[DFT (PBE)] ReSSe in P-6m2, at the lattice parameters of WSSe: net spin moment = 0.07 Bohr magnetons per atom
[DFT (LDA)] Pb2Se2VO8Cl in P21, at 4 GPa (remark: doubtful): directionally averaged hole effective mass (harmonic mean) = 2.587 m0
[DFT (PBE)] vanadium monoselenide in P63mc: net spin moment = 1.50 Bohr magnetons per atom
[DFT (PBEsol)] CoPtNi6 in Pmm2: V/N = 11.1 Å3/atom
[DFT (PBEsol)] ordered Cd0.5Hg0.5Se in P-4m2 (remark: without LO-TO splitting): highest optical phonon frequency at Γ = 181 cm-1
[DFT (PBEsol)] HfZr2CN2 in P-3m1: ρλ along the c-axis = 11.01 10⁻¹⁶ Ω m²
[DFT (r2SCAN)] Pb2Cd3ZnSe6 in P4/mmm, under 0.5 GPa pressure: V/N = 24.4 Å3/atom
[optB86b-vdW] MoVS4, sheet, +2% uniaxial strain in its plane, at right angles to a shortest lattice vector: density of states within about 0.2 eV of the Fermi energy = 0.531 states/eV per atom, E(ε) − E(0) = 3.778 meV per atom, σ_2D (uniaxial, tensile positive) = 2.133 N/m